First-principles data

In1 Mg7 Sn2 in I4/mmm by r2SCAN -> shortest Mg–Sn distance 2.94 Å, shortest Mg–In distance 3.05 Å, nearest-neighbour Mg–Mg distance 3.05 Å
Cl6 K1 La1 Tl2 in P2$_1$/c by r2SCAN+rVV10 -> shortest La–Cl distance 2.79 Å, shortest K–Cl distance 3.05 Å, shortest Tl–Cl distance 3.08 Å
Ba1 Cu3 Pd2 in P6/mmm by r2SCAN -> shortest Pd–Cu distance 2.61 Å, shortest Ba–Pd distance 3.12 Å
Hf2TiZn5 in I4/mmm by r2SCAN -> shortest Ti–Zn distance 2.66 Å, nearest-neighbour Zn–Zn distance 2.66 Å, shortest Hf–Zn distance 2.82 Å
Ba2CuAu in Pmc21 by r2SCAN -> shortest Cu–Au distance 2.73 Å, shortest Ba–Cu distance 3.30 Å, shortest Ba–Au distance 3.35 Å
Sr5Ca in Cmmm by r2SCAN -> shortest Sr–Ca distance 4.19 Å, nearest-neighbour Sr–Sr distance 4.20 Å
Hf1 Np3 O12 Rb2 in R$\bar{3}$m by r2SCAN+U -> shortest Np–O distance 1.98 Å, shortest Hf–O distance 2.07 Å, shortest Rb–O distance 3.36 Å
Mn$_5$(SO$_3$)$_2$(SO$_4$)(OH)$_4$·2H$_2$O in P2$_1$/m by r2SCAN+U -> shortest H–O distance 0.97 Å, shortest S–O distance 1.48 Å, shortest Mn–O distance 2.09 Å
Br6 Cd1 In1 Na1 in P312 by r2SCAN+rVV10 -> shortest In–Br distance 2.69 Å, shortest Cd–Br distance 2.76 Å, shortest Na–Br distance 2.96 Å
Rh2 Sb2 Sc1 V1 in Pmn2$_1$ by r2SCAN -> shortest V–Rh distance 2.41 Å, shortest Rh–Sb distance 2.58 Å, shortest Sc–Rh distance 2.71 Å
C$_{14}$H$_{12}$Ag$_2$N$_8$S$_2$ in Aea2 by r2SCAN+rVV10 -> shortest C–H distance 1.08 Å, shortest C–N distance 1.17 Å, shortest C–S distance 1.65 Å, shortest Ag–N distance 2.25 Å
CaCu2In3 in P6/mmm by r2SCAN -> shortest Cu–In distance 2.72 Å, shortest Ca–Cu distance 3.39 Å
ScAg4 in I4/mmm by r2SCAN -> nearest-neighbour Ag–Ag distance 2.87 Å, shortest Sc–Ag distance 2.90 Å
Cu1 Pt1 Se4 in P2/m by r2SCAN -> shortest Cu–Se distance 2.43 Å, nearest-neighbour Se–Se distance 2.48 Å, shortest Pt–Se distance 2.52 Å
ScFe6Sn6 in P6/mmm by r2SCAN -> nearest-neighbour Fe–Fe distance 2.68 Å, shortest Fe–Sn distance 2.69 Å, shortest Sc–Sn distance 2.95 Å
Al2 B6 Zr1 in P6/mmm by r2SCAN -> nearest-neighbour B–B distance 1.71 Å, shortest Al–B distance 2.44 Å, shortest Zr–B distance 2.47 Å
Au1 Sc1 Te2 in Amm2 by r2SCAN+rVV10 -> shortest Au–Te distance 2.79 Å, shortest Sc–Te distance 2.99 Å
Ba1 P14 Zn1 in Pnma by r2SCAN -> nearest-neighbour P–P distance 2.18 Å, shortest Zn–P distance 2.42 Å, shortest Ba–P distance 3.21 Å
La1 Ni1 Sb1 in F$\bar{4}$3m by r2SCAN -> shortest La–Ni distance 2.86 Å, shortest Ni–Sb distance 2.86 Å
Co6 Ge4 Sc1 Si2 in P6/mmm by r2SCAN -> shortest Co–Si distance 2.33 Å, nearest-neighbour Ge–Ge distance 2.39 Å, shortest Co–Ge distance 2.42 Å, shortest Sc–Ge distance 2.60 Å
C$_{20}$H$_{24}$N$_8$O$_6$S$_6$ in P$\bar{1}$ by r2SCAN+rVV10 -> shortest C–S distance 1.73 Å
Cu1 Mg1 Sr2 in Amm2 by r2SCAN -> shortest Mg–Cu distance 2.68 Å, shortest Sr–Mg distance 3.41 Å, shortest Sr–Cu distance 3.47 Å
lithium hexafluoroiridate(IV) in P4$_2$/mnm by r2SCAN -> shortest Ir–F distance 1.93 Å, shortest Li–F distance 1.99 Å
RbVF$_4$·2H$_2$O in C2/c by r2SCAN+U -> shortest O–H distance 0.99 Å, shortest H–F distance 1.57 Å, shortest V–F distance 1.91 Å, shortest Rb–F distance 2.85 Å